DFT results

According to LDA (VWN), hexagonal ZrSe2 (space group P63mc) has a directional harmonic mean hole mass ⟨1/mh*⟩⁻¹ of 0.244 m_0. At the PBEsol level, a (11-20)-oriented rhombohedral TlRuF6 surface (space group R-3m) (d_slab = 3.9 Å) shows a largest on-site spin moment of 1.714 μ_B. At the r2SCAN+SOC level, the Ca_Mg defect in tetragonal Pt9YMg2 (space group P4/mmm) (1 of 4 replaced) shows a N(E) within ~0.4 eV of EF of 0.741 states/eV per atom. According to HSE06, a (010) film of CdPt2Ca2 (approximately 9 Å thick, with Au on the outermost Pt sites) has a computed Eg of 0.00 eV. According to r²SCAN, Zr5Al4 (space group P63/mcm) has a N(E) within ~0.4 eV of EF of 0.790 states/eV per atom. According to vdW-DF-cx, a (11-20)-oriented trigonal Al3Pt2 surface (space group P-3m1) (d_slab = 8.4 Å) (remark: doubtful: it includes the strain energy of another functional's geometry) has a surface energy γ of 1.80 J/m^2. According to AM05, the Au_Cu defect (next to 8 Al) in monoclinic Al7Cu2NiPt2 (space group Cm) (25% Au-doped) has a N(E) within ~0.4 eV of EF of 0.414 states/eV per atom. At the r2SCAN+D3(BJ) level, monoclinic Nb2HfTe6 (space group C2/m) shows a crystallographic density Dx of 7.522 g/cm3, a mean nearest-neighbor separation of 2.795 Å, an a of 14.91 Å, a lattice constant b of 3.759 Å, a c of 9.472 Å and a conventional unit cell angle β of 109.9 deg. At the r²SCAN level, a (100)-oriented monoclinic ordered In0.6Al0.4P0.8As0.2 surface (space group C2) (d_slab = 18.2 Å) shows a surface energy γ of 1.54 J/m^2. According to PET-OMAD-S (machine-learned potential), the Zn_Ag defect in monoclinic Ag2Pd7Ba3 (space group C2/m) (1 of 6 replaced) has an energy of substitution of -0.79 eV. According to PBEsol+DMFT, the Zr_Sc defect in tetragonal CoSc2Mg (space group P4/mmm) (1 of 16 replaced) has a max. long-lived d moment (PM state) of 0.497 μ_B and a largest instantaneous d-shell moment m_inst of 1.485 μ_B. At the PBEsol level, the (11-20) surface of InGa3PAs3 (space group R3m) (4.0 Å film) shows a computed minimum direct band gap of 1.737 eV. At the PBEsol level, the (010) surface of Cu2GeS2Se (space group Imm2) (16.8 Å film) shows a work function φ of 4.64 eV. At the r2SCAN+D3(BJ) level, the (010) surface of InGa3AlSb5 (space group Cm) (8.8 Å film) (remark: doubtful: it includes the strain energy of another functional's geometry) shows a surface energy γ of 0.66 J/m^2. At the r2SCAN+SOC level, Hf substituting for Ti (next to 12 Nb and 2 Ti) in Ti3Nb13 (space group Amm2) (1 in 6) (remark: doubtful: it includes the strain energy of another functional's geometry) shows an energy of substitution of 0.10 eV. At the PBEsol level, Cd2Zn3Se2Te3 (space group Cm) shows a directional harmonic mean hole mass ⟨1/mh*⟩⁻¹ of 0.172 m_0, a VRH shear modulus G of 20.38 GPa, an E_VRH of 53.95 GPa, a ν (Hill average) of 0.324 and a longitudinal wave velocity of the polycrystalline aggregate of 3.695 km/s.